DFT results

Task: estimate the r2SCAN+rVV10 result for Nb(110) deposited on B-terminated ReB₂(0001) (remark: this method failed its lab check).
Answer: ideal work of separation 4.73 J m-2, effective work of adhesion min(W_sep, 2γ_metal) 4.73 J m-2 and Young's contact angle 25 degrees

Q: What does a dielectric-dependent hybrid + SOC give for CaHf0.75Ti0.25O3/BiSc0.5In0.5O3 on CaHf0.75Ti0.25O3(001)?
A: The valence band offset of CaHf₀.₇₅Ti₀.₂₅O₃ with respect to BiSc₀.₅In₀.₅O₃ is -1.308 eV, the calculated bandgap of CaHf₀.₇₅Ti₀.₂₅O₃ is 5.063 eV and the calculated bandgap of BiSc₀.₅In₀.₅O₃ is 3.546 eV.

Task: estimate the r2SCAN+rVV10 result for a ScN(100)/KNdTe₂(101̄4) stack.
Answer: ideal work of separation 0.58 J m-2, shortest nearest-neighbor distance across the interface 2.62 Å and interfacial dipole -0.79 eV

Q: What does DFT (r2SCAN) give for B substituting for Ge or Si at the C49-TiSi₂(010)/Si₀.₅Ge₀.₅(001) interface (1.62 × 10¹⁴ atoms per square centimeter) (remark: another sort of site lies lower; the Fermi level reaches a band edge; an idealized interface; this method failed its lab check)?
A: The electron Schottky barrier height shift, doped minus undoped is 0.32 eV.